Simulation summary

Formula, Space group, Case, Functional, Thermoelectric power from the band structure alone for 10¹⁹ holes/cm³ at 300 K [μV K⁻¹], Conductivity effective mass m*c for 10¹⁹ cm⁻³ p-type doping at 300 K [m0], "Nv*K* (p-type, 10¹⁹ cm⁻³, 300 K)", "p-type PF_max (300 K, τ = 10 fs) [μW/(cm K²)]", Doping-optimized p-type power factor along the most favorable axis at 300 K for a 10 fs scattering time [μW/(cm K²)], "Best-to-worst-axis S²σ ratio at 300 K, at the hole concentration that maximizes the best-axis S²σ"
BiSb3Te6, R3m, "temperature: 300, bands: hse06, doping: 19", "Boltzmann transport at a constant relaxation time (r2SCAN's bands fitted to HSE06's, with spin-orbit coupling)", 253, 0.16, 9.0, 15.8, 18.3, 1.7